ωB97X-D3(BJ) predicts that gaseous La(SH)2⁻ (singlet, anion of: bis(sulfanyl)lanthanum) (remark: a ground state's spin is unsure) has a q_Hirshfeld(La) of -0.15 e and a net Hirshfeld charge of each SH group of -0.43 e. rev-vdW-DF2//r2SCAN+rVV10 predicts that the etch step (*O)SiF3 + HF(g) → *OH + SiF4(g) (HF breaking the last Si-O back bond; once the site has reacted with 2 HF) on α-cristobalite SiO2(101) with 4.9 single silanols per nm² (1.63 nm² cell) (remark: not checked against measurements) has an adsorption energy E_ads prior to reaction, with negative values for exothermic adsorption of -0.69 eV, an overall reaction energy, separated reactants to separated products of -0.16 eV, an energy of the separated products relative to the separated reactants, at the most favourable site found of -0.22 eV, an energy of reaction from the isolated reactants to the adsorbed products, without desorption of -0.34 eV and an energy of the desorbed gaseous product relative to its adsorbed state of 0.19 eV. transition-state theory on optB88-vdW//r2SCAN+rVV10 predicts that the reaction MoO2Cl2 → MoO2Cl* + Cl* at a full inhibitor layer of 1,3-dimethylimidazol-2-ylidene (bound by IMe → C5H7N2* + ½ H2; 2.6 per nm²) on bare Mo(110) (1.54 nm² cell, gas at 10 Pa) (remark: not checked against measurements; an unconfirmed saddle; the inhibitors move aside, over an unknown barrier; with estimated vibrations) has a log10(net TOF / s⁻¹) at 250 °C, without competing reactions of 4.2, a log10(net TOF / s⁻¹) at 400 °C, without competing reactions of 4.2 and a log10(net TOF / s⁻¹) at 550 °C, without competing reactions of 4.1. r2SCAN on r2SCAN+rVV10 geometries predicts that an F atom (in a molecule with no bond to the surface; bonded to C; one of 3 alike) of intact adsorbed CHF3 on bare amorphous InGaZnO4 substrate (at a coverage of 0.86/nm²) (remark: one small patch, and a learned potential made the glass) has a net Bader charge of the fluorine atom in the ground state of -0.67 e, a Q_Bader of F (final state, incl. core-hole charge) of 0.06 e, a screening electrons gained by the adsorbate with the core hole (Bader count, which overstates charge transfer) of 0.08 and a spread of the F 1s initial-state shifts across like atoms (highest minus lowest) of 0.38 eV.